Computed values

r2SCAN shifted to the HSE06 gap gives Ba2CaPuO6 [C2/m, #12] a principal refractive index at 589 nm (3° from a) of 2.04, a refractive index at 589 nm for light polarized along b of 2.07 and a refractive index n for 589 nm light polarised almost normal to the a–b plane of 2.08.
r2SCAN shifted to the HSE06 gap gives CsK3As2O5 [Cm, #8] a principal refractive index at 589 nm (25° from a) of 1.71, a refractive index at 589 nm for light polarized along b of 1.77 and a refractive index (589 nm, 34° from c) of 1.81.
r2SCAN shifted to the HSE06 gap gives BaAg2F4 [I41/a, #88] an ordinary-ray index of refraction at a wavelength of 589 nm of 1.71 and a refractive index n in the crystallographic c direction at λ = 589 nm of 1.68.
r2SCAN+rVV10 shifted to the HSE06 gap predicts that K2AgPSe4 [Fddd, #70] has a na(589 nm) of 2.43, a refractive index at 589 nm for light polarized along b of 2.29 and a refractive index n in the crystallographic c direction at λ = 589 nm of 2.28.
r2SCAN+rVV10 shifted to the HSE06 gap gives Rb2AuCl [Cmcm] a na(589 nm) of 2.27, a refractive index at 589 nm for light polarized along b of 2.47 and a refractive index n in the crystallographic c direction at λ = 589 nm of 2.59.
r2SCAN+rVV10 shifted to the HSE06 gap gives CdGa2I6 [R3] an ordinary-ray index of refraction at a wavelength of 589 nm of 2.44 and a refractive index n in the crystallographic c direction at λ = 589 nm of 2.34.
r2SCAN shifted to the HSE06 gap predicts that Y2MoO3(SeO3)3 [P-1, #2] has a principal refractive index at 589 nm (36° from a) of 2.01, a refractive index n for 589 nm light polarised almost normal to the a–b plane of 2.09 and a refractive index at 589 nm for light polarized at 39° to b of 2.18.
r2SCAN+rVV10 shifted to the HSE06 gap predicts that Rb2(OH)I [P21/m] has a refractive index at 589 nm for light polarized along b of 1.68, a principal refractive index at 589 nm (34° from a) of 1.69 and a refractive index (589 nm, 15° from c) of 1.69.